Computed values

With rev-vdW-DF2, we obtain for a bilayer of GaSe-type Ga2SeTe (Se-Ga-Ga-Te from the bottom) on SnSe2 midway between AbC AbbA and AbC BccB stacking (sites lettered from the bottom, anions in capitals, strained to a common lattice) (remark: not checked against measurements; rough, as the gap is nearly or fully closed; sensitive to the choice of valence shells) an energy relative to AbC AbbA stacking of 25.93 meV per unit cell and an interlayer spacing between the facing atomic planes of 3.186 Å.